First-principles data

According to rev-vdW-DF2, BH$_2$ adsorbed on the (111) face of rhodium with an existing adlayer of 1.3 acac/nm² (1.57 nm² cell, acac: acetylacetonate) (remark: this method missed its lab check on clean surfaces; a bond is so stretched that an adsorbate may be little more than its pieces) has an energy of formation from BH$_3$(g) and H$_2$(g) of -2.30 eV.
At the ωB97M-V//ωB97X-D3(BJ) level, the gas-phase dissociation P(CF3)2⁺ (rearranged) → P(CF3) + CF3⁺ (remark: not checked against measurements) shows a dissociation energy at 0 K of 3.35 eV.
According to r2SCAN-D4//PBE0-D3(BJ), the gas-phase reaction TaCl5 + H2S → TaCl4(SH) + HCl (remark: not checked against measurements; the saddle lies below the separated products; the barrier from the reactants' complex may be much higher) has a ΔH‡ (298 K), one step, relative to separated reactants of 15.1 kJ/mol.
According to r2SCAN+rVV10, an O atom (in ClMoO2; bonded to Mo; accepting an H bond from N; one of 2 alike) of the adsorbed product of the step N-H* + MoO2Cl2 → N-MoO2Cl* + HCl on AlN(10$\bar{1}$0) surface with every topmost Al capped by one NH$_2$ and every topmost N by one H (coverage 1.08 × 10¹⁴ cm⁻²) (remark: the product may have lower forms) has a bonded O–Mo distance of 1.73 angstrom, a hydrogen-bond distance to the H of the donor N–H group of 1.82 angstrom and a z coordinate relative to the highest non-hydrogen atom of the slab without adsorbate of 0.8 angstrom.
At the B2GP-PLYP-D3(BJ)//ωB97X-D3(BJ) level, the gas-phase dissociative ionization e⁻ + FeCp(SiH3)(CO) → FeCp(CO)⁺ + SiH3 + 2 e⁻ (remark: not checked against measurements; spin-contaminated; a ground state's spin is unsure) shows an E$_{th}$ (thermochemical, 0 K) of 9.46 eV.
At the r2SCAN-D4/SMD//B3LYP-D4 level, the aqueous cleavage of the Si-Si bond of SiH(SiH3)2-SiH3 (a cluster model of silicon) by NH2O⁻ (3 further explicit waters, etchant at 1 mol/L, associative path) (remark: this method missed its lab check) shows a G(reactant complex) − G(separated reactants) at 25 °C of 25.7 kJ/mol, an activation free energy from the separated reactants to the first transition state (Si–O bond formation) at 25 °C of 29.4 kJ/mol, a Gibbs free energy at 25 °C of adduct intermediate Int1 referenced to the infinitely separated reactants of 13.3 kJ/mol, a Gibbs free energy change at 25 °C from the separated reactants to the second intermediate, with the bond broken and a new group bonded to the central atom of 63.5 kJ/mol, a free energy of the third transition state (Si–O bond forming, hydrogen transfer) with respect to the isolated reactants at 25 °C of 71.7 kJ/mol and a product-complex free energy at 25 °C, referenced to the free reactants of -39.7 kJ/mol.
At the B2GP-PLYP-D3(BJ)//ωB97X-D3(BJ) level, the electron-induced heterolytic cleavage CoBr(CO)$_3$ → Co(CO)$_3$⁺ + Br⁻ in the gas phase (remark: not checked against measurements; a ground state's spin is unsure) shows an E$_{th}$ (thermochemical, 0 K) of 7.00 eV.
At the r2SCAN level, normal O site near the interface of an amorphous SiO$_2$ film on amorphous InGaZnO$_4$ (1.6 Å into the amorphous SiO2 from interface 1, total charge +1, reaction: O-H → H on another O, sought towards the channel's middle) (remark: one path at one site in one model; not checked against measurements) shows an E$_{TS}$ − E$_{IS}$ of 0.19 eV, a barrier height for the reverse reaction of 0.56 eV and a ΔE$_{rxn}$ of -0.37 eV.
According to ωB97M-V/C-PCM//B3LYP-D4, the aqueous hydrolysis of the Si-N bond of Si(NHSiH$_3$)(OSiH$_3$)(OH)-NHSiH$_3$ (SiON cluster model) assisted by H$_3$PO$_4$ (explicit solvation by 3 further H2O, 1 mol dm⁻³ etchant, by an associative mechanism) (remark: this method missed its lab check; the change with temperature is unreliable; ωB97M-V's Si-N barriers are far below those from measured etch rates) has a base-10 logarithm of the per-bond Eyring rate in s⁻¹ at 80 °C and an etchant concentration of 1 mol L⁻¹ of 2.7 and a base-10 logarithm of the per-bond Eyring rate in s⁻¹ at 160 °C and an etchant concentration of 1 mol L⁻¹ of 2.5.
At the r2SCAN on HSE06 geometries level, substitutional magnesium on the gallium site in wurtzite gallium mononitride in P6$_3$mc (charge 0, spin 1/2, about C1 symmetry, nucleus: N with 3 Ga at 1.90 to 1.91 Å and 1 Mg at 2.05 Å, with the most spin, mean of 2 alike) (remark: may not be the lowest state of this charge; the cell is far too small for this state; in a test radical the isotropic part was over 25% off the all-electron value) shows a ¹⁴N isotropic hyperfine coupling constant of 2.22 MHz and an axial part b of the ¹⁴N hyperfine interaction (A∥ = a$_{iso}$ + 2b) of 2.13 MHz.
At the PBEsol ΔSCF on r2SCAN+rVV10 geometries level, a surface Si atom (bonded to 4 Ni and Si, and to Si of the adsorbate; 0.1 Å above the adsorbate-free surface's top heavy atom) beside reacted SiF4 (split into F3Si (on Si) and F (on Si)) on clean (010)-oriented NiSi surface (Pnma convention, b shorter than a and c) (coverage 0.89 × 10¹⁴ cm⁻²) (remark: its lab check passed, but had no case like this; the thin slab distorts; the surface is metastable, as it has a lower form; other products may be lower) shows a binding energy of the Si 2p3/2 photoemission line (zero at the Fermi level, calibrated using one measured line) of 99.28 eV and a ΔE$_B$(Si 2p3/2) relative to the substrate line of -0.48 eV.
According to rev-vdW-DF2, MoO2(CH3C(O)CC(CH3)O)(acac) adsorbed on Mo(110) (acac: acetylacetonate) (remark: close to its periodic image, so may depend on the cell's size) has a net Bader charge of the adsorbate of -4.46 e, a work function change upon adsorption at one adsorbate per 1.75 nm² of -0.76 eV and a maximum harmonic vibrational wavenumber of the adsorbate of 3079 cm^-1.